Computed values

Compound & Symmetry & Theory & Result \\
\hline
FrBiF6 & R-3 & r²SCAN & basal-plane hole effective mass 6.5 m0; hole effective mass along c 13 m0 \\
C$_{10}$H$_{13}$NO$_{3}$ & P-1, #2 & r2SCAN+rVV10 & m$_{h}$* (15° from b) 4.0 m0; hole effective mass at 16 degrees from the direction perpendicular to the ab plane 10 m0; m$_{h}$* (9° from a*) 23 m0 \\
C20H20N6O8Zn & P-1 & r2SCAN+rVV10 & a-axis hole effective mass 2.1 m0 \\
K2CmF7 & C2/c & r²SCAN & m$_{h}$* (5° from a*) 11 m0; hole effective mass at 5° from the c axis 37 m0 \\
LaAgTe2 & P21/c & r2SCAN+rVV10 & hole effective mass at 4° from [101] 0.16 m0; hole effective mass at 8° from [10−1] 0.84 m0; hole effective mass along [010] 1.2 m0 \\
FePtSb6 & C2/m & r2SCAN+rVV10 & hole effective mass at 9 degrees from the direction perpendicular to the ab plane 0.069 m0; hole effective mass along [010] 0.11 m0; m* of holes at 9° from the a-axis 0.15 m0 \\
NaHg$_{2}$F$_{5}$ & Cmcm, #63 & r²SCAN & hole effective mass along c 1.6 m0; a-axis hole effective mass 4.7 m0; hole effective mass along [010] 15 m0 \\
InSnMoO6 & P42nm & r2SCAN+U & basal-plane hole effective mass 2.4 m0; hole effective mass along c 2.9 m0 \\